First-principles data

With hybrid DFT (HSE06), we obtain for an In vacancy complexed with an O vacancy (V_In–V_O) in InGaZnO₄ (space group P2/m) (ordered-cation model, In site coordinated by 6 O at 2.19 Å on average and O site by 3 In and 1 Zn at 2.12 Å on average, total magnetization 2 μB (q = +1) and 1 μB (q = 0)) (remark: one charge is never the lowest (negative U)) an ε(1+/0) − Ev of 0.43 eV and an Ec − ε(1+/0) of 2.59 eV.

Calculations on N substituting for Ni in an off-center position in NiSi (space group Pnma) with DFT (PBEsol) (remark: not checked against measurements) yield an E_f − E_f,min for N sites, Ni-rich limit bounded by zero native defect formation energy of 0.33 eV, an E_f − E_f,min for N sites, Si-rich limit bounded by zero native defect formation energy of 0.00 eV and a relative formation energy of N (most stable site = 0) at chemical potentials midway between the two limits of 0.00 eV.

With r²SCAN+rVV10, we obtain for a short-circuited Pt(001)/PbTiO₃(001)/Pt(001) capacitor with a tetragonal P4mm film (17 cation planes thick, ending in TiO2, at -1% biaxial strain, fcc Pt strained to fit the film, abrupt single-domain model, at the interface that the polarization points toward) (remark: not checked against measurements) a N_contacts/A for Ti(film)–Pt(electrode) of 27.1 per nm², a shortest Ti(film)–Pt(electrode) distance of 2.86 Å and a mean contact distance between the film's titanium and the electrode's platinum atoms of 2.86 Å.

With r²SCAN+rVV10, we obtain for the reaction Hf* + 4 F* + CH4(g) → Hf vacancy + HfF3(CH3)(g) + HF(g) at a top Hf atom (originally bonded to 6 F) on amorphous HfOF₂ (1.39 nm² surface cell) (remark: this method missed its lab check on which materials etch; one site of one small amorphous model) an overall reaction energy, normalized per atom removed of 5.23 eV.

Calculations on gaseous HfCl3(OtBu) (name: (tert-butoxo)trichlorohafnium) with binary-encounter-Bethe (BEB) theory on Hartree-Fock orbitals with an ωB97M-V threshold (remark: not checked against measurements; Hartree-Fock's electronic state may differ from DFT's) yield a kiz (Maxwellian, Te = 2 eV) of 3.4e-16 m³/s, a kiz (Maxwellian, Te = 3 eV) of 3.5e-15 m³/s, a kiz (Maxwellian, Te = 5 eV) of 2.7e-14 m³/s and a kiz (Maxwellian, Te = 10 eV) of 1.5e-13 m³/s.

With r²SCAN+rVV10//rev-vdW-DF2, we obtain for adsorbed CHCHCHCCH on Ru(101̄1) (remark: the same calculation in rev-vdW-DF2 missed its lab check) a ΔE_form (ref. CH₄(g) and H₂(g)) of 3.93 eV.

Calculations on the aqueous oxidation of the Si-H bond of Si-H on the dimer of a nine-atom cage cut from Si(100) and capped with H (a cluster model of silicon) by peracetic acid (3 further explicit waters, etchant at 1 mol/L, one-step oxidation) with ωB97M-V/SMD//B3LYP-D4 (remark: this method missed its lab check; probably too high, as this functional overestimates saddles with a long O-O bond) yield a relative Gibbs free energy of the TS (separated reactants = 0, 25 °C, forms Si-O and H-O, breaks Si-H and O-O, transfers 2 H) of 140.2 kJ mol⁻¹.

Calculations on a free-standing (111) slab of nonpolar orthorhombic (Pbcn) ZrO₂ with 5 cation layers (H₂O adsorbed on both surfaces at 2 per 48 Å² each, indexed to lattice parameters 5.0, 5.6 and 5.2 Å) with r²SCAN+rVV10 (remark: not checked against measurements; the Pbcn crystal isn't quite a minimum; it may have no barrier to the lower form; only metastable) yield a surface relaxation of the metal-layer spacing d_1,2 compared with the bulk crystal (first layer outermost, mean of both surfaces) of 1.3 % and a surface relaxation of the metal-layer spacing d_2,3 compared with the bulk crystal (first layer outermost, mean of both surfaces) of 0.9 %.